First-principles data

Q: What does HSE06 give for Al on Hf's site next to N on O's site in HfZrO4 (Pc) (polar orthorhombic phase, Hf and Zr in alternate (001) planes, charge -1, spin 1/2, on the O site with 2 Hf and 1 Zr at a mean 2.11 Å, about C1 symmetry, nucleus: Hf with 6 O at 2.02 to 2.32 Å and 1 N at 2.23 Å, 2.23 Å from the atom with the most spin) (remark: this charge is never the stable one; the isotropic part lacks core polarization)?
A: The ¹⁷⁷Hf A-tensor eigenvalue of smallest magnitude is -19.1 MHz, the intermediate-magnitude principal value of the ¹⁷⁷Hf hyperfine tensor is -20.2 MHz and the ¹⁷⁷Hf A-tensor eigenvalue of largest magnitude is -21.8 MHz.

Q: What does DD-r2SCAN give for a silicon dopant on an aluminum site neighboring a lanthanum vacancy (Si_{Al}–V_{La}) in rhombohedral lanthanum aluminate (R-3c) (most favourable atomic arrangement for each defect charge) (remark: rough, as the host's stress is far from linear; not checked against measurements)?
A: The Ω_rel for q = -1 with E_F at the valence-band maximum is -5.9 Å^3 and the relaxation volume at charge -1, Fermi level at the bottom of the conduction band is -4.5 Å^3.

Task: estimate the LC-ωPBE result for a Si dangling bond (three O back bonds) near the SiO2/Si(001) interface (model 2) (2.6 Å into the amorphous SiO2 from interface 1, total charge 0, reaction: Si• + H2O → Si-OH + H) (remark: one path at one site in one model; the bonds that change differ from those named; the products have a lower arrangement; not checked against measurements).
Answer: reverse barrier 1.26 eV

Q: What does HSE06 give for substitutional carbon (C_O) with additional hydrogen near the a-HfO2/a-InGaZn4O7 heterointerface (0.2 angstroms inside the HfO2 (amorphous) from interface 1) (remark: one site in one model; includes a wider rearrangement of the stack; its depth differs with its charge; not checked against measurements)?
A: The E_bind of H (isolated-atom reference, positive = stable against loss of the atom), same charge 0 with and without the atom is 1.71 eV.

Task: estimate the r2SCAN result for an interfacial O vacancy in the GeO2/Ge(001) model 2 (1.5 Å into the Ge from interface 1, total charge 0, reaction: Ge-Ge + H2O → Ge-OH + H-Ge) (remark: one path at one site in one model; not checked against measurements).
Answer: forward barrier height 2.12 eV

Task: estimate the r2SCAN on HSE06 geometries result for F on O's site next to Y on Hf's site in monoclinic HfO2 (P21/c) (charge -1, spin 1/2, on the O site with 3 Hf at a mean 2.08 Å, about C1 symmetry, nucleus: Hf with 7 O at 2.04 to 2.26 Å, 5.65 Å from the atom with the most spin) (remark: hardly checked against measurements for such a metal; the orbital term is left out, and may be large; the isotropic part lacks core polarization).
Answer: ¹⁷⁷Hf isotropic hyperfine parameter a_iso 16.0 MHz and ¹⁷⁷Hf dipolar HFC A_dip (A∥ = A_iso + 2A_dip) -0.43 MHz

Q: What does PBEsol on HSE06 geometries give for a beryllium dopant on a gallium site neighboring an indium dopant on a gallium site (Be_{Ga}–In_{Ga}) in beta-gallium oxide (C2/m) (charge 0, spin 1/2, on the Ga site with 4 O at a mean 1.84 Å and the Ga site with 6 O at a mean 2.00 Å, about C1 symmetry, nucleus: Ga with 4 O at 1.83 to 1.87 Å, 3.15 Å from the atom with the most spin)?
A: The C_Q(⁶⁹Ga) is 20.3 MHz and the Voronoi spin population of the atom is -0.001 electrons.

Task: estimate the r2SCAN ΔSCF on r2SCAN+rVV10 geometries result for an O atom (bonded to Ru, and to Ga and In of the surface) of intact adsorbed RuO4 on In0.5Ga0.5As(110) (clean surface) (coverage = 0.69/nm2) (remark: not checked against measurements; the alloy is an ordered stand-in; a bond of the surface opens).
Answer: initial-state component of the O 1s binding energy shift with respect to O bound to Ru in gaseous RuO4 -1.79 eV

Q: What does r2SCAN+rVV10 give for one N2 molecule in non-crystalline MgAl2O4 (guest stationary in the most stable position of one cell, its centre 2.28 Å from the nearest atom of the empty glass, nearest guest–host pair N–Mg at 2.10 Å) (remark: a learned potential made the glass; bonds of the glass change)?
A: The Bader charge q_mol of the molecule is -0.11 e, the intramolecular bond length is 1.111 Å, the maximum host-atom displacement is 0.43 Å and the distortion energy of the glass matrix is 0.37 eV.

Task: estimate the RPBE//r2SCAN+rVV10 result for the etch step HCl(g) → Cl (on 1 Zr) + H (on 1 O), with the surface's Zr-F, Zr-F and Zr-F formed, and F-Zr, Zr-F and Zr-F parted (HCl splitting its H-Cl bond, starting over Zr and O) on monoclinic-phase ZrO2(-111) after fluorination, 18.0 F·nm⁻² (1.33 nm² supercell) (remark: not checked against measurements; a higher saddle may lie on the way; the saddle covers only a later part of the step; the saddle covers only part of the step; the surface is metastable, as it has a lower form).
Answer: reverse barrier -0.04 eV

Task: estimate the HISS result for an interstitial hydrogen atom (H_{i}) in C-type scandium oxide (net spin moment: 0 μB for charge +1, 1 μB for charge 0) (remark: one charge is never the lowest (negative U)).
Answer: total mass-weighted distortion ΔQ (+1/0) 2.84 amu^½ Å and ΔR_max between charge states +1 and 0 1.83 Å

Task: estimate the optB86b-vdW result for a bilayer of H-WSeTe (Se-W-Te from the bottom) on H-WSeTe (Te-W-Se from the bottom) sliding from AbA BcB to AbA CaC stacking (stacking order: bottom → top, anions: uppercase) (remark: the same calculation in r2SCAN+rVV10 missed its lab check; sensitive to the choice of valence shells).
Answer: shear domain wall width (Frenkel-Kontorova model) 3.84 nm

Task: estimate the HISS result for a tin dopant on a gallium site neighboring an indium vacancy (Sn_{Ga}–V_{In}) in InGaZnO4 (IGZO) (P2/m) (ordered cation arrangement, at the In site with 6 O nearest neighbours, mean distance 2.19 Å, net magnetization 2 μB in charge state +2 and 1 μB in charge state +1) (remark: the same atoms are lower as another defect; such values missed their lab check).
Answer: ΔE_rel at q = +2, initial geometry q = +1 1.26 eV, Huang–Rhys factor on the q = +2 potential energy surface, starting from the q = +1 structure 39, effective phonon frequency ħΩ for charge state +2 in the +2/+1 configuration coordinate diagram 28 meV, ΔE_rel at q = +1, initial geometry q = +2 1.36 eV, Huang–Rhys factor on the q = +1 potential energy surface, starting from the q = +2 structure 37 and effective phonon frequency ħΩ for charge state +1 in the +2/+1 configuration coordinate diagram 33 meV

Q: What does DD-PBE0 on HSE06 geometries give for Rh on In's site in bixbyite In2O3 (Ia-3) (charge +2, spin 1, on the In site with 6 O at a mean 2.18 Å, about Ci symmetry, nucleus: In with 6 O at 2.10 to 2.27 Å, 3.87 Å from the atom with the most spin, mean of 2 alike)?
A: The indium-115 quadrupole coupling constant eQV_zz/h is -158 MHz and the Voronoi spin population of the atom is 0.000 electrons.

Task: estimate the r2SCAN ΔSCF on r2SCAN+rVV10 geometries result for a surface Si atom (bonded to N and Si, and to 2 O of the adsorbate; 0.9 Å below the adsorbate-free surface's top heavy atom) beside reacted RuO4 (split into ORu (on Si) and 3 × O (on Si)) on Si(100)-(2×1), with one NH2 and one H on each dimer, and every NH2 on the same side of the row (coverage 0.85 per nm²) (remark: its lab check passed, but had no case like this; other products may be lower).
Answer: BE(Si 2p3/2) relative to E_vac of the surface prior to adsorption (single-line experimental calibration) 105.48 eV, E_B(Si 2p3/2) − E_B(substrate Si 2p3/2) 2.23 eV, ΔBE_initial(Si 2p3/2) vs. substrate peak 1.02 eV and core-hole screening contribution to the Si 2p3/2 BE shift relative to the substrate signal 1.21 eV

Task: estimate the PBEsol ΔSCF on r2SCAN+rVV10 geometries result for a C atom (in C2H4; bonded to 2 H and C, and to Ge of the surface; one of 2 alike) of reacted C2H4 (inserted into a surface Ge-Ge bond) on Ge(100)-(2×1) with one OH and one H coadsorbed on each dimer in a non-alternating arrangement along the row (coverage = 0.78/nm2) (remark: other products may be lower).
Answer: BE(C 1s) relative to E_vac of the surface prior to adsorption (single-line experimental calibration) 288.91 eV